RPBE on r²SCAN geometries predicts that Bi on W's site in amorphous W39Si23N38 (mean over sites) (remark: not checked against measurements; a learned potential made the glass; some hops differ from the host atom's; only 2 sites gave a value; sites were chosen for an easy hop of the host's atom) has a binding energy to a neighbouring W vacancy (positive if they attract) of 1.73 eV and an activation energy of the vacancy hop relative to W's own (barrier difference less binding) of -1.51 eV.

PBEsol on r²SCAN geometries predicts that zirconium in place of an tungsten atom in amorphous W<sub>2</sub>C (average over sites) (remark: not checked against measurements; a learned potential made the glass; sites were chosen for an easy hop of the host's atom) has a binding energy to a neighbouring W vacancy (positive if they attract) of 0.25 eV, a barrier to hop into a neighbouring W vacancy of 0.41 eV and an activation energy of the vacancy hop relative to W's own (barrier difference less binding) of -0.77 eV.

PBEsol on r²SCAN geometries predicts that gallium in place of an tungsten atom in amorphous W<sub>36</sub>Si<sub>14</sub>N<sub>50</sub> (average over sites) (remark: not checked against measurements; a learned potential made the glass; only 1 site gave a value; sites were chosen for an easy hop of the host's atom) has a binding energy to a neighbouring W vacancy (positive if they attract) of 0.89 eV.

PBEsol on r²SCAN geometries predicts that vanadium in place of an tungsten atom in amorphous WSi<sub>2</sub> (average over sites) (remark: not checked against measurements; a learned potential made the glass; sites were chosen for an easy hop of the host's atom) has a binding energy to a neighbouring W vacancy (positive if they attract) of -0.12 eV, a barrier to hop into a neighbouring W vacancy of 2.02 eV and an activation energy of the vacancy hop relative to W's own (barrier difference less binding) of -0.21 eV.

RPBE on r²SCAN geometries predicts that yttrium in place of an tungsten atom in amorphous W<sub>39</sub>Si<sub>23</sub>N<sub>38</sub> (average over sites) (remark: not checked against measurements; a learned potential made the glass; some hops don't start from their lowest state; some hops differ from the host atom's; only 2 sites gave a value; sites were chosen for an easy hop of the host's atom) has a binding energy to a neighbouring W vacancy (positive if they attract) of -0.19 eV and an activation energy of the vacancy hop relative to W's own (barrier difference less binding) of -0.58 eV.

RPBE on r²SCAN geometries gives platinum in place of an tungsten atom in amorphous W<sub>2</sub>C (average over sites) (remark: not checked against measurements; a learned potential made the glass; only 1 site gave a value; sites were chosen for an easy hop of the host's atom) a binding energy to a neighbouring W vacancy (positive if they attract) of -0.73 eV, a barrier to hop into a neighbouring W vacancy of 1.03 eV and an activation energy of the vacancy hop relative to W's own (barrier difference less binding) of 0.79 eV.